Simulation summary

N-decorated O vacancy near the interface of amorphous HfO₂ on amorphous InGa₃Zn₂O₈, 0.1 angstroms inside the HfO₂ (amorphous) from interface 2
functional: HISS
remark: one site in one model; the defect moves or rebonds away from this site; a lower structure may be missing; includes a wider rearrangement of the stack; its depth differs with its charge; not checked against measurements
N binding energy with EF at the valence band edge of a-InGa₃Zn₂O₈ (free-atom reference, positive = bound): 6.81 eV
energy required to remove the N atom to a free atom, with the Fermi level at midgap of amorphous InGa₃Zn₂O₈: 3.00 eV

N-decorated O vacancy near the interface of amorphous Al₂O₃ on amorphous InGaZn₄O₇, 1.9 angstroms inside the Al₂O₃ (amorphous) from interface 1
functional: HISS
remark: one site in one model; a lower structure may be missing; not checked against measurements
detachment energy of nitrogen as a free atom when the Fermi level lies at the conduction band edge of amorphous InGaZn₄O₇: 4.05 eV

N-decorated O vacancy near the interface of amorphous SiO₂ on amorphous InGaZnO₄, 3.3 angstroms inside the InGaZnO₄ (amorphous) from interface 1
functional: r2SCAN
remark: one site in one model; includes a wider rearrangement of the stack; a lower structure may be missing; the passivant doesn't stay bonded at the defect; an unsure charge correction; its depth differs with its charge; not checked against measurements
N binding energy with EF at the valence band edge of a-InGaZnO₄ (free-atom reference, positive = bound): 4.62 eV
energy required to remove the N atom to a free atom, with the Fermi level at midgap of amorphous InGaZnO₄: 3.11 eV

N-decorated O vacancy near the interface of amorphous Al₂O₃ on amorphous InGaZnO₄, 1.5 angstroms inside the InGaZnO₄ (amorphous) from interface 1
functional: HSE06
remark: one site in one model; the carrier is trapped on other atoms nearby; not checked against measurements
E_bind of N (isolated-atom reference, positive = stable against loss of the atom), same charge +1 with and without the atom: 3.60 eV
E_bind of N (isolated-atom reference, positive = stable against loss of the atom), same charge 0 with and without the atom: 3.77 eV

an O vacancy with added N near the interface of amorphous Al2O3 on bixbyite In2O3(001), 7.3 Å into the bixbyite In2O3 from interface 1
functional: HSE06
remark: one site in one model; includes a wider rearrangement of the stack; not checked against measurements
nitrogen binding energy relative to the gas-phase atom (Fermi level at the valence-band maximum of In₂O₃ in the bixbyite structure, positive if favourable): 2.68 eV

N-decorated O vacancy near the interface of amorphous Al₂O₃ on amorphous In₃GaZn₂O₈, 0.6 angstroms inside the In₃GaZn₂O₈ (amorphous) from interface 2
functional: HSE06
remark: one site in one model; a lower structure may be missing; not checked against measurements
detachment energy of nitrogen as a free atom when the Fermi level lies at the conduction band edge of amorphous In₃GaZn₂O₈: 4.90 eV

an O vacancy with added N near the interface of amorphous HfO2 on amorphous InGaZn4O7, 6.7 Å into the amorphous InGaZn4O7 from interface 1
functional: HISS
remark: one site in one model; a lower structure may be missing; includes a wider rearrangement of the stack; not checked against measurements
E_bind of N (isolated-atom reference, positive = stable against loss of the atom), same charge +2 with and without the atom: 1.29 eV
N binding energy with EF at the valence band edge of a-InGaZn₄O₇ (free-atom reference, positive = bound): 3.02 eV
energy required to remove the N atom to a free atom, with the Fermi level at midgap of amorphous InGaZn₄O₇: 1.32 eV

N-decorated O vacancy near the interface of amorphous Al₂O₃ on amorphous InGa₃Zn₂O₈, 0.4 angstroms inside the Al₂O₃ (amorphous) from interface 2
functional: HSE06
remark: one site in one model; a nearby site is lower; a lower state of another sort isn't counted; not checked against measurements
E_bind of N (isolated-atom reference, positive = stable against loss of the atom), same charge 0 with and without the atom: 5.05 eV

O vacancy with added N near the interface of orthorhombic Hf0.5Zr0.5O2(100) on amorphous SiO2, 0.3 Å from interface 1, on the orthorhombic Hf₀.₅Zr₀.₅O₂ side
functional: HSE06
remark: one site in one model; not checked against measurements
E_bind of N (isolated-atom reference, positive = stable against loss of the atom), same charge 0 with and without the atom: 5.10 eV
E_bind of N (isolated-atom reference, positive = stable against loss of the atom), same charge -1 with and without the atom: 7.99 eV
binding energy (positive if bound) relative to a free N atom (Fermi level at mid-gap of orthorhombic Hf0.5Zr0.5O2): 3.61 eV
binding energy (positive if bound) relative to a free N atom (Fermi level at the CBM of orthorhombic Hf0.5Zr0.5O2): 7.47 eV

N-decorated O vacancy near the interface of amorphous HfO₂ on amorphous In₃GaZn₂O₈, 0.5 angstroms inside the In₃GaZn₂O₈ (amorphous) from interface 2
functional: HSE06
remark: one site in one model; not checked against measurements
E_bind of N (isolated-atom reference, positive = stable against loss of the atom), same charge +1 with and without the atom: 4.24 eV
E_bind of N (isolated-atom reference, positive = stable against loss of the atom), same charge 0 with and without the atom: 4.18 eV

an O vacancy with added N near the interface of amorphous Al2O3 on amorphous SiO2, 1.2 Å into the amorphous Al2O3 from interface 1
functional: r2SCAN
remark: one site in one model; includes a wider rearrangement of the stack; not checked against measurements
E_bind of N (isolated-atom reference, positive = stable against loss of the atom), same charge +1 with and without the atom: 4.65 eV